GeSe2 glass, reaction Ge-Se + HF → Ge-F + H-Se of one molecule with one Ge-Se bond, no molecule present yet, one scissile bond of 2.44 Å chosen for a low-energy TS, Ge to be attacked linked to 2 Se, leaving-group Se linked to 2 Ge at 94° to that bond
functional: r2SCAN+rVV10
remark: a learned potential made the glass
QTAIM charge of the attacked Ge center: 0.70 e
partial charge (Bader) on the leaving Se: -0.53 e